upper-layer-shifted PtSSe/ZrS2 bilayer, 5/6 of the long diagonal from AbC CaB, with PtSSe on top ordered S-Pt-Se from the bottom, sites lettered from the bottom, anions in capitals, strained to a common lattice, AbC AbC is at 1/3
functional: r2SCAN+rVV10
remark: not checked against measurements
ΔE relative to AbC AbC stacking: 65.21 meV per unit cell
vertical distance between the nearest atomic planes of adjacent layers: 3.345 Å
electrostatic potential difference (vacuum above minus vacuum below): 778.3 mV

parallel heterobilayer of CdCl2 on SnSe2 in the stacking midway between AbC AbC and AbC BcA, sites lettered from the bottom, anions in capitals, strained to a common lattice
functional: RPA@PBEsol on r2SCAN+rVV10 geometries
remark: not checked against measurements; sensitive to the layer spacing, which this method didn't relax
ΔE relative to AbC AbC stacking: 9.97 meV per unit cell

a bilayer of SnSSe (Se-Sn-S from the bottom) on ZrSe2 in AbC CaB stacking, sites lettered from the bottom, anions in capitals, strained to a common lattice
functional: r2SCAN+rVV10
remark: not checked against measurements
ΔE relative to AbC AbC stacking: 80.67 meV per unit cell
vertical distance between the nearest atomic planes of adjacent layers: 3.754 Å
electrostatic potential difference (vacuum above minus vacuum below): -190.6 mV

AbC BcA-stacked ZrSSe/SnS2 heterobilayer with ZrSSe on top, ordered S-Zr-Se from the bottom, sites lettered from the bottom, anions in capitals, strained to a common lattice
functional: LDA
remark: not checked against measurements
ΔE relative to AbC AbC stacking: 28.86 meV per unit cell
vertical distance between the nearest atomic planes of adjacent layers: 2.913 Å
electrostatic potential difference (vacuum above minus vacuum below): 49.6 mV
frequency of the shearing vibration between rigid layers: 12.5 cm^-1
LB mode frequency (rigid-layer approximation): 34.1 cm^-1

HfSSe (S-Hf-Se from the top) on HfSe2 halfway between AbC AbC and AbC BcA stacking, sites lettered from the bottom, anions in capitals, strained to a common lattice
functional: HSE06-D3(BJ) on r2SCAN+rVV10 geometries
remark: not checked against measurements; sensitive to the layer spacing, which this method didn't relax
ΔE relative to AbC AbC stacking: 42.39 meV per unit cell

parallel bilayer of CdI2-type ZnBr2 on HfSe2 in AbC CaB stacking, sites lettered from the bottom, anions in capitals, strained to a common lattice
functional: rev-vdW-DF2
remark: not checked against measurements; sensitive to the choice of valence shells
ΔE relative to AbC AbC stacking: 66.13 meV per unit cell
vertical distance between the nearest atomic planes of adjacent layers: 3.740 Å

SnSSe (S-Sn-Se upward) on PtSe2, AbC CaB stacked heterobilayer, sites lettered from the bottom, anions in capitals, strained to a common lattice
functional: r2SCAN+rVV10
remark: not checked against measurements
ΔE relative to AbC AbC stacking: 90.90 meV per unit cell
vertical distance between the nearest atomic planes of adjacent layers: 3.806 Å
electrostatic potential difference (vacuum above minus vacuum below): 354.7 mV

AbC BcA-stacked PtSSe/HfS2 heterobilayer with PtSSe on top, ordered Se-Pt-S from the bottom, sites lettered from the bottom, anions in capitals, strained to a common lattice
functional: optB86b-vdW
remark: not checked against measurements; sensitive to the choice of valence shells
ΔE relative to AbC AbC stacking: 17.02 meV per unit cell
vertical distance between the nearest atomic planes of adjacent layers: 3.101 Å

SnSSe (Se-Sn-S upward) on SnS2, AbC CaB stacked heterobilayer, sites lettered from the bottom, anions in capitals, strained to a common lattice
functional: r2SCAN+rVV10
remark: not checked against measurements
ΔE relative to AbC AbC stacking: 74.15 meV per unit cell
vertical distance between the nearest atomic planes of adjacent layers: 3.825 Å
electrostatic potential difference (vacuum above minus vacuum below): -319.5 mV

parallel heterobilayer of MgCl2 on PtSe2 in the stacking midway between AbC AbC and AbC BcA, sites lettered from the bottom, anions in capitals, strained to a common lattice
functional: rev-vdW-DF2
remark: not checked against measurements; sensitive to the choice of valence shells
ΔE relative to AbC AbC stacking: 10.95 meV per unit cell
vertical distance between the nearest atomic planes of adjacent layers: 3.272 Å

bilayer of BiTeI (I-Bi-Te from the bottom) on BiTeI (Te-Bi-I from the bottom) in AbC CaB stacking, sites lettered from the bottom, anions in capitals
functional: HSE06-D3(BJ) on r2SCAN+rVV10 geometries
remark: not checked against measurements; sensitive to the layer spacing, which this method didn't relax
ΔE relative to AbC AbC stacking: 121.21 meV per unit cell

a parallel bilayer of MgCl2 with its upper layer shifted 5/6 of the cell's long diagonal from AbC CaB stacking, sites lettered from the bottom, anions in capitals, AbC AbC is at 1/3
functional: r2SCAN+rVV10
remark: not checked against measurements
ΔE relative to AbC AbC stacking: 28.72 meV per unit cell
vertical distance between the nearest atomic planes of adjacent layers: 3.456 Å

a bilayer of BiTeBr (Te-Bi-Br from the bottom) with its upper layer shifted 1/6 of the cell's long diagonal from AbC CaB stacking, sites lettered from the bottom, anions in capitals, AbC AbC is at 1/3
functional: r2SCAN+rVV10
remark: not checked against measurements
ΔE relative to AbC AbC stacking: 56.85 meV per unit cell
vertical distance between the nearest atomic planes of adjacent layers: 3.636 Å
electrostatic potential difference (vacuum above minus vacuum below): -1575.7 mV